Computed values

Ba2SiGe3 in C2221, No. 20 by PET-OMat-S (machine-learned potential) → energy of formation -0.46 eV per atom
α-HfNCl by PBE+D3(BJ) → energy of formation -1.91 eV per atom
Pb3CdTe4 in R-3m, No. 166 by MACE-MPA-0 (machine-learned potential) → energy of formation -0.40 eV per atom
Sn3PtS8 in R-3m, No. 166 by GGA-PBE (remark: doubtful: it includes the strain energy of another functional's geometry) → energy of formation -0.39 eV per atom